- Mn3Si in #221, in the Ni3Si lattice: LAK (remark: doubtful) mean Fermi velocity 2.127 10⁵ m/s
- β-AlNi, in the RuAl lattice: LDA (remark: doubtful) mean Fermi velocity 6.828 10⁵ m/s
- B2 VRu in Pm-3m: r2SCAN (remark: doubtful) mean Fermi velocity 3.035 10⁵ m/s
- SnNb3 in #221: LDA (remark: doubtful) mean Fermi velocity 3.038 10⁵ m/s
- FeNi in #166: PBEsol (remark: doubtful) mean Fermi velocity 3.415 10⁵ m/s
- TiS in P-6m2: PBEsol mean Fermi velocity 2.222 10⁵ m/s
- L12 InAg3, (111)-plane biaxial strain: +0.8%: PBE mean Fermi velocity 11.76 10⁵ m/s, mean in-plane stress, positive in tension 0.464 GPa
- CdMg in #221: LDA (remark: doubtful) mean Fermi velocity 12.50 10⁵ m/s
- GaCuOSe in #156, in the CuGaOTe lattice: PBE+U (remark: doubtful) mean Fermi velocity 3.351 10⁵ m/s
- Se in #12, at a pressure of 4.5 GPa: PW91 mean Fermi velocity 5.766 10⁵ m/s
- HfTiN2 in P-6m2, on the lattice of HfZrN2: MS2 (remark: doubtful) mean Fermi velocity 3.772 10⁵ m/s
- hcp Mg: PBEsol (remark: doubtful) mean Fermi velocity 9.237 10⁵ m/s
- body-centered cubic Ba: r2SCAN (remark: doubtful) mean Fermi velocity 3.768 10⁵ m/s
- CdGeN2 in #187: LDA (remark: doubtful) mean Fermi velocity 3.004 10⁵ m/s
- AuPt in #187, (0001)-plane biaxial strain: +1.5%: r2SCAN mean Fermi velocity 7.405 10⁵ m/s, mean in-plane stress, positive in tension 4.357 GPa
- NiAgPCl in #160, in the AgNiPBr lattice: WC mean Fermi velocity 2.261 10⁵ m/s